DFT results

We ran SG4 on RbAgSb₂S₄ (#5) and found that its hole conductivity effective mass (directional harmonic mean) is 0.571 m_e.
We ran AM05 on ScCu₂Al₃ (#191) and found that its density of electronic states g(E) within roughly 0.2 eV on either side of the Fermi level is 0.291 states/eV per atom.
We ran PBEsol on ZrTi₂Ru (#99) and found that its atomic volume is 16.7 Å³ per atom.
When RuPd₅ (#189) (-1.5% [112̄0] uniaxial strain) is calculated with PBEsol (remark: doubtful: the average over energy may be far from the value at the Fermi level itself, and can even change the other way), the density of electronic states g(E) within roughly 0.2 eV on either side of the Fermi level is 1.849 states/eV per atom.